Calculated properties

Ga on Al's site next to N on O's site in theta-Al2O3 (C2/m) (in its lowest form at each charge) was studied in DFT-r2SCAN (remark: the supercell may bias an open shell's anisotropy; not checked against measurements), where its lowest eigenvalue of the elastic dipole tensor in charge state 0 (positive for lattice expansion) equals 3.5 eV, its median of the three elastic dipole tensor eigenvalues for the defect with charge 0 (positive when the crystal tends to expand) equals 6.8 eV and its largest principal value of the elastic dipole tensor in charge state 0 (positive for lattice expansion) equals 7.0 eV.